Simulation summary

When Sn₃ZrS₈ (No. 166) (+0.8% strain applied along the [0001] axis) is calculated with HSE03, the computed smallest direct gap is 1.367 eV.
When MgSeO4 (Cmcm) is calculated with DFT-PBEsol, the computed smallest direct gap is 3.081 eV.
We ran HSE06+D3(BJ) on ScGaAl2O6 (Cm) (on the lattice of GdGaAl2O6) and found that its computed smallest direct gap is 4.845 eV.
We ran HSE06@PBE on CuPt-ordered GaInP₂ (No. 160) ((0001) biaxial strain, ε = +2%) and found that its computed smallest direct gap is 0.988 eV. Experimentally, unstrained Ga0.5In0.5P (CuPt-ordered, R3m) has a band gap of 1.85 eV (298 K, ordered alloy, smallest gap observed).
We ran HSE06@PBE on HfSiC₂ (No. 156) (under uniaxial strain of +2% in the [0001] direction, other dimensions fixed) and found that its computed smallest direct gap is 1.936 eV.
When LiNbO3-type SnMgO₃ (external pressure of 5 GPa) is calculated with DFT-r2SCAN, the computed smallest direct gap is 3.524 eV.
We ran HSE06@PBE on lanarkite-type MoPb₂O₅ (+1% strain applied along the [010] axis) and found that its computed smallest direct gap is 4.290 eV.
When Ti₃ZrO₈ (No. 1) is calculated with LAK, the computed smallest direct gap is 3.201 eV.
We ran DFT-HSE06 on PbSnSTe (No. 160) and found that its computed smallest direct gap is 1.771 eV.
When InAlSe2 (Cm) (+1% uniaxial strain along [100]) is calculated with PBE+D3(BJ), the computed smallest direct gap is 1.122 eV.
We ran DFT-PBE on Ge₂ZrTiO₆ (No. 25) and found that its computed smallest direct gap is 2.098 eV.
When tetragonal zircon VBiO₄ (+2.4% strain applied along the [110] axis) is calculated with B3LYP, the computed smallest direct gap is 4.175 eV.
We ran HSE06@PBE on a sheet of Hf4P2Se3OCl2 and found that its computed smallest direct gap is 0.998 eV.
We ran DFT-PBE on a 2D sheet of Sn₃Se₄S₂ (+2% in-plane uniaxial strain perpendicular to the shortest lattice vector, other dimensions fixed) and found that its computed smallest direct gap is 1.125 eV.
When Sn₃HfO₈ (No. 121) (external pressure of 10 GPa) is calculated with HSE06@PBE, the computed smallest direct gap is 4.031 eV.
We ran DFT (LDA) on a sheet of GeSe and found that its computed smallest direct gap is 0.818 eV.